| compound | symmetry | system | method | remark | net unpaired spin on all hydrogen atoms combined [electrons] | net unpaired spin on all hafnium atoms combined [electrons] | net unpaired spin on all oxygen atoms combined [electrons] | net unpaired spin on all titanium atoms combined [electrons] |
|---|---|---|---|---|---|---|---|---|
| o-HfO2 | Pca21 | H–Ti defect pair (H_i–Ti_Hf), q = 0, S = 1/2, approximately C1 symmetry | DD-PBE0 on HSE06 geometries | the electron may be partly the host's own | 0.01 | 0.01 | 0.07 | 0.90 |